At the GGA-PBEsol level, SnSi2Ge3 [I-4m2] shows a lowest zone-centre optic mode frequency (negative when imaginary) of 59.08 1/cm.
According to SevenNet-l3i5 (machine-learned potential), TaScGe4 [F222, No. 22] has a lowest zone-centre optic mode frequency (negative when imaginary) of 100.0 1/cm.
At the PET-OMat-S (machine-learned potential) level, NbHfCN [P4/mmm, No. 123] shows a lowest zone-centre optic mode frequency (negative when imaginary) of 158.4 1/cm.
According to EAM (force field), Al4Ni3 [C2/m, No. 12] has a lowest zone-centre optic mode frequency (negative when imaginary) of 118.7 1/cm.
At the PET-MAD-S 1.6+D3(BJ) (machine-learned potential) level, ZnPbSe2 [R3m, No. 160] shows a lowest zone-centre optic mode frequency (negative when imaginary) of 25.10 1/cm.
At the PET-OMAD-S (machine-learned potential) level, Mo2WSi6 [C222, No. 21] shows a lowest zone-centre optic mode frequency (negative when imaginary) of 160.1 1/cm.
At the MACE-MPA-0 (machine-learned potential) level, Ga2TiHfAs2 [C2, No. 5] shows a lowest zone-centre optic mode frequency (negative when imaginary) of 53.77 1/cm.
According to MACE-MPA-0 (machine-learned potential), AlMn2Y2Sb [Amm2, No. 38] has a lowest zone-centre optic mode frequency (negative when imaginary) of 73.37 1/cm.
At the EAM (force field) level, PdCo4 [Immm, No. 71] shows a lowest zone-centre optic mode frequency (negative when imaginary) of 92.67 1/cm.
At the PET-MAD-S 1.6 (machine-learned potential) level, NbTaTiC3 [P3m1, No. 156] shows a lowest zone-centre optic mode frequency (negative when imaginary) of 103.4 1/cm.
At the rVV10 level, WMoO6 [Pm] shows a lowest zone-centre optic mode frequency (negative when imaginary) of 81.17 1/cm.
According to PET-OMat-S (machine-learned potential), NbYN2S [P-6m2, No. 187] has a lowest zone-centre optic mode frequency (negative when imaginary) of 61.28 1/cm.